tetragonal LuPb2 (1 0 0) surface (No. 139), 5.8 Å film by r2SCAN meta-GGA → mean distance to the nearest neighbour 3.172 Å, distance between the film's outermost nuclei 3.608 Å, shortest distance between two atoms 3.157 Å
trigonal Au7In6Sb2 (10-10) surface (No. 164), 7.9 Å film by DFT (PBEsol) → surface energy 0.58 J/m²
PtPdV6Si3Ge (Pm) by r2SCAN meta-GGA → formation energy -0.41 eV per atom
trigonal PdPtSn (No. 157) by HSE06 hybrid DFT → density of states within about 0.4 eV of the Fermi level 0.190 states/eV per atom
triclinic CuTa2O6 (copper(II) tantalate) (No. 2), (0 0 1) face, 5.9 Å film by r2SCAN meta-GGA (remark: not the ground state) → surface energy 1.37 J/m²
ZrTaAlC (Imm2) by r2SCAN meta-GGA → density 8.270 g/cm³, mean distance to the nearest neighbour 2.378 Å, lattice constant a 3.189 Å, lattice constant b 28.32 Å, lattice constant c 5.535 Å, mean distance from Ta to its 3 nearest neighbours 2.193 Å
HfCoSi (Pnma), Cd substituting for Hf, 1 in 8 by r2SCAN meta-GGA → substitution energy 2.89 eV
trigonal Ti5Ru7 (No. 164) by MS0 (remark: doubtful: it includes the strain energy of another functional's geometry) → formation energy -0.33 eV per atom
rhombohedral Ta2AlC (11-20) surface (No. 160), 6.1 Å film by r2SCAN+D3(BJ)-ATM+SOC (remark: doubtful: it includes the strain energy of another functional's geometry) → surface energy 3.15 J/m²
Ga3As2N (Cmc21) by DFT (PBEsol) → shear modulus (Hill average) 54.98 GPa, Young's modulus (Hill average) 138.3 GPa, energy of mixing from GaN and GaAs in the P63mc structure 109.3 meV/atom, Poisson's ratio (Hill average) 0.258, Vickers hardness (empirical estimate) 8.302 GPa, longitudinal speed of sound in a polycrystal 5.428 km/s
tetragonal Hf2TiSi2 (No. 127) by r2SCAN meta-GGA → bulk modulus 154 GPa
Cd3ZnSTe3 (R3m), (11-20) surface, 11.0 Å film by HSE06 hybrid DFT → electron affinity 3.76 eV
W2V2S2Te5Se (Cm) by HSE06+D3(BJ) → computed band gap 0.00 eV
tetragonal ordered IrIn0.2Ga0.8 (No. 123) by DFT-LDA (remark: doubtful: it includes the strain energy of another functional's geometry) → formation energy -0.31 eV per atom
monoclinic CaPbSn2Te3S (No. 12) by DFT (PBEsol) → volume 30.4 Å³ per atom
orthorhombic SrS2O (No. 41) by LAK → formation energy -1.29 eV per atom
rhombohedral SnSi8C (No. 160) by DFT-LDA (remark: doubtful) → density of states within about 0.2 eV of the Fermi level 0.110 states/eV per atom
rutile iridium oxide, substitutional Na impurity at the Ir site (Na_{Ir}), 1 in 8 by r2SCAN meta-GGA → density of states within about 0.4 eV of the Fermi level 0.506 states/eV per atom
trigonal NbB2 (niobium diboride) (No. 164), substitutional Pb impurity at the Nb site (Pb_{Nb}), 1 in 18 by r2SCAN meta-GGA → density of states within about 0.4 eV of the Fermi level 0.332 states/eV per atom
KFeAgF6 (C2) by optB88-vdW → net magnetic moment 0.44 μB per atom
BaAu2SnS4 (I222), O substituting for S, 1 in 16 by HSE06 hybrid DFT → computed widest gap near the Fermi level 1.784 eV, computed gap between filled and empty levels 1.784 eV
AgAl3 (Pmmn), (001) surface, 11.1 Å film by r2SCAN meta-GGA → mean distance to the nearest neighbour 2.707 Å, distance between the film's outermost nuclei 9.408 Å, shortest distance between two atoms 2.679 Å
cubic La2RuPd (1 1 0) surface (No. 225), 7.5 Å film by HSE06 hybrid DFT → density of states within about 0.2 eV of the Fermi level 0.543 states/eV per atom
ordered W0.4Mo0.6Se2, substitutional Te impurity at the Se site (Te_{Se}) (site 2 of 5) in a sheet, 1 in 20 by HSE06 hybrid DFT → lattice constant a 3.294 Å, lattice constant b 28.53 Å, height between the outermost atoms 3.586 Å, mean distance from the doped site to its 3 nearest neighbours 2.694 Å, change in area per atom 0.615 %